Simulation summary

According to r2SCAN + SOC, electrons in Ba8Bi4OF2 (I4/mmm) (remark: The undoped crystal's own electrons and holes change the coefficient by 10 μV/K or more up to 10¹⁹ per cm³ at 300 K, up to 10²⁰ at 600 K and up to 10²⁰ at 900 K, and the second set's often at heavier doping and lower temperature too. Those values, of which some even have their sign reversed, hang on the gap, and on giving electrons and holes the same relaxation time. r2SCAN usually makes a gap too narrow. HSE06 gives these bands a gap of 0.38 eV) has a Seebeck coefficient at 600 K (doping 1e+18 per cm³) of 54 μV/K, a Seebeck coefficient at 600 K (doping 1e+19 per cm³) of 16 μV/K and a Seebeck coefficient at 600 K (doping 1e+20 per cm³) of -95 μV/K.

At the r2SCAN + SOC level, n-type conduction in trigonal Ge2As2Se5 (P-3m1, No. 164) (remark: The undoped crystal's own electrons and holes change the coefficient by 10 μV/K or more up to 10¹⁸ per cm³ at 600 K and up to 10¹⁹ at 900 K, and the second set's often at heavier doping and lower temperature too. Those values hang on the gap, and on giving electrons and holes the same relaxation time. r2SCAN usually makes a gap too narrow. HSE06 gives these bands a gap of 0.70 eV) shows a Seebeck coefficient at 600 K (doping 1e+18 per cm³) of -258 μV/K, a Seebeck coefficient at 600 K (doping 1e+19 per cm³) of -377 μV/K, a Seebeck coefficient at 600 K (doping 1e+20 per cm³) of -197 μV/K and a Seebeck coefficient at 600 K (doping 1e+21 per cm³) of -100 μV/K.